Calculated properties

Q: What does PBE0-D3(BJ)/SMD//B3LYP-D4 with no outer waters and a literature proton hydration energy give for the conversion of aqueous [Y(C2H7O7P2)(H2O)6]²⁺ and H2O into [Y(C2H6O7P2)(H2O)7]⁺ and H⁺ (ligand, in any protonation state: 1-hydroxyethane-1,1-diphosphonate) (remark: the same calculation in ωB97M-V/SMD missed its lab check; the method's mean absolute error on like measurements is 4.1 log units)?
A: The pKa at 25 °C is 0.0.

Q: What does r²SCAN+rVV10 give for the band of the C-N stretch of N bonded to C and Mo (mixed with the rock of CH3 bonded to C; skeletal bend at C bonded to three C and N; the 2nd highest in wavenumber of 3 such; one mode per cell) at the reacting site after the step Si-H* + Mo(NtBu)2(NMe2)2 → Si-Mo(NtBu)2(NMe2)* + HNMe2 on (2×1)-reconstructed Si(100) surface with each dimer atom capped by a single H (computational cell 1.2 nm² in area) (remark: the product may have lower forms)?
A: The harmonic wavenumber is 1207 cm-1.